First-principles data

Au3CuNi2Sn2 (Amm2), Ag substituting for Cu, 1 in 4 by PBE (remark: doubtful: it includes the strain energy of another functional's geometry) → substitutional energy 0.41 eV